Ruddlesden-Popper strontium orthotitanate (I4/mmm), V$_{Sr}$ defect, growth conditions giving the lowest defect formation energy by r2SCAN with HSE06 band edges -> defect formation energy E^f for a mid-gap Fermi level 2.03 eV